{"formula": "zirconium diarsenide", "sg": "Pnma", "case": "negative charge carriers (e⁻)", "xc": "HSE06+SOC", "absolute Seebeck coefficient S(T = 600 K) at doping level N = 1e+18 cm⁻³ [μV/K]": -8, "absolute Seebeck coefficient S(T = 600 K) at doping level N = 1e+19 cm⁻³ [μV/K]": -9, "absolute Seebeck coefficient S(T = 600 K) at doping level N = 1e+20 cm⁻³ [μV/K]": -12, "absolute Seebeck coefficient S(T = 600 K) at doping level N = 1e+21 cm⁻³ [μV/K]": -27}
{"formula": "Rb2NaAl3F12", "sg": "P21/m", "xc": "DFT-r2SCAN", "ΔHf [eV atom⁻¹]": -3.65}
{"formula": "CrB-type ThRh", "xc": "DFT-r2SCAN", "energy below which phonons contribute half of the electrical resistivity at 77 K [meV]": 8.8}
{"formula": "C5H8ClN3", "sg": "C2/m", "xc": "r²SCAN+rVV10 and r²SCAN", "strongest IR peak position [cm^-1]": 2974, "integrated IR intensity (strongest peak) [km/mol]": 2650, "total intensity of the IR-active modes [km/mol]": 9066, "highest longitudinal-optic (LO) polar mode frequency [cm^-1]": 3592}
{"formula": "KSbP2Se6", "sg": "P21", "xc": "r²SCAN+rVV10 and r²SCAN", "remark": "signs depend on the cell's orientation", "d34 coefficient [pC/N]": -1.6, "d36 coefficient [pC/N]": -7.2}
{"formula": "thiogallate-type cadmium thioaluminate", "xc": "DFT-r2SCAN", "1D u_rms(Cd) at 298 K [Å]": 0.121, "1D u_rms(Al) at 298 K [Å]": 0.099, "1D u_rms(S) at 298 K [Å]": 0.106}
{"formula": "epsilon-Cu3Sn", "sg": "Pmmn", "xc": "DFT-r2SCAN", "phonon cut-off frequency ν_max [cm^-1]": 219, "average phonon wavenumber [cm^-1]": 132, "Debye temperature from the mean phonon frequency [K]": 254, "maximum phonon gap [cm^-1]": 0, "zero-point energy correction [meV atom⁻¹]": 24.6, "constant-volume specific heat capacity at 298 K [J g⁻¹ K⁻¹]": 0.311}
{"formula": "MgCdTe2", "sg": "Cm", "xc": "r²SCAN+rVV10 and r²SCAN", "Raman shift Δν̃ of the most intense peak [cm^-1]": 58, "Raman peak area percent (strongest line)": 39, "differential Raman cross section per unit volume of the strongest line [×10⁻⁹ per cm per sr]": 180, "Raman efficiency (total) [×10⁻⁹ per cm per sr]": 460, "average electronic permittivity εel": 6.04}
{"formula": "BaAgSeF", "sg": "P4/nmm", "xc": "r²SCAN+SOC", "undoped electrical conductivity over relaxation time along the a axis at 900 K [×10¹⁸ per Ω m s]": 0.00020, "undoped electrical conductivity over relaxation time along the c axis at 900 K [×10¹⁸ per Ω m s]": 0.00010}
{"formula": "KErO2", "sg": "R-3m", "case": "holes in the valence band", "xc": "r²SCAN+SOC", "absolute Seebeck coefficient S(T = 600 K) at doping level N = 1e+18 cm⁻³ [μV/K]": 815, "absolute Seebeck coefficient S(T = 600 K) at doping level N = 1e+19 cm⁻³ [μV/K]": 617, "absolute Seebeck coefficient S(T = 600 K) at doping level N = 1e+20 cm⁻³ [μV/K]": 422, "absolute Seebeck coefficient S(T = 600 K) at doping level N = 1e+21 cm⁻³ [μV/K]": 242}
{"formula": "AgNiF6", "sg": "P21/c", "case": "temp. 300 K", "xc": "r²SCAN+U", "cutoff frequency for 50% of the phonon heat transport in 100 nm grains [cm^-1]": 71, "cutoff frequency for 90% of the phonon heat transport in 100 nm grains [cm^-1]": 164}
{"formula": "CaBi2O5", "sg": "Cmcm", "xc": "HSE06+SOC", "Seebeck coefficient along c at zero doping and T = 300 K [μV/K]": -3, "Seebeck coefficient along c at zero doping and T = 600 K [μV/K]": -5, "Seebeck coefficient along c at zero doping and T = 900 K [μV/K]": -7}